Calculated properties

GGA-PBEsol gives tetragonal ScZrS (No. 129) a compression modulus of 85 GPa.
r²SCAN gives orthorhombic ordered Ba<sub>2</sub>Sb<sub>0.75</sub>P<sub>0.25</sub> (No. 38) an E<sub>form</sub> of -1.04 eV atom⁻¹.
HSE gives orthorhombic ordered Cd<sub>0.2</sub>Zn<sub>0.8</sub>Se<sub>0.8</sub>Te<sub>0.2</sub> (No. 44) (under 2 GPa pressure) a cell parameter a of 4.093 Å, a cell parameter along the b axis of 4.112 Å, a unit cell dimension c of 29.15 Å, a density of 5.533 g/cm3, an average nearest-neighbor distance of 2.489 Å and a smallest first-neighbour distance of selenium of 2.457 Å.
mBJ gives rhombohedral MgLu<sub>2</sub>HfO<sub>6</sub> (No. 148) a conduction-band effective mass of 0.70 m_e.
HSE gives orthorhombic Ti<sub>3</sub>S (No. 63) a calculated electronic band gap of 0.00 eV. When Ti3S (phase not stated) is measured, the band gap is 0 eV (metallic, no gap).
PET-OMat-S (machine-learned potential) predicts that Cu7Ga (Fm-3m) has an E<sub>form</sub> of -0.05 eV atom⁻¹.
GGA-PBEsol gives Sr3Zn3BiAs2H3 (R3) (at 10 GPa) an average volume per atom of 16.4 Å³ per atom.
HSE predicts that monoclinic La<sub>6</sub>Sb<sub>3</sub>Se<sub>2</sub>S (No. 12) has an average volume per atom of 31.2 Å³ per atom.
r2SCAN0 gives GaBNP (Pmc21) a calculated electronic band gap of 2.24 eV.
r²SCAN gives orthorhombic La<sub>3</sub>Y<sub>3</sub>Al<sub>2</sub>C<sub>2</sub> (No. 69) a mean bond length at the La site for 2-fold coordination of 2.601 Å.
GGA-PBEsol gives orthorhombic TiMoSi<sub>4</sub>C<sub>6</sub> (No. 25) a mean density of states in a window of roughly ±0.4 eV centred on E<sub>F</sub> of 0.234 states/eV per atom.
HSE predicts that wurtzite AlN (No. 186) (+1.5% shear deformation between [0001] and [1-100]) has a calculated direct band gap of 5.634 eV, a strain energy per atom of 0.892 meV/atom and a shearing stress of 1.848 GPa. As measured, unstrained AlN (2H, P63mc) has a band gap of 6.2 eV (direct).